Computed values

We ran HSE06 on r²SCAN geometries on an O atom (bonded to 2 In and 2 Ga; 3.16 Å from the defect) at an O vacancy holding one H (charge -1; as H on metal; the missing O was bonded to 2 In and 1 Ga; nearest metals Zn at 1.7 Å, In at 2.0 Å, In at 2.5 Å, Zn at 3.0 Å and Ga at 3.5 Å) in amorphous InGaZnO4 generated with a cooling rate of 270 K/ps (remark: such values missed their lab check; a learned potential made the glass; it may ionize in a larger cell; metals trap two of the electrons, and in HSE06 such forms are almost never as stable as charge +1) and found that its quadrupole coupling C_Q of ¹⁷O is 3.64 MHz.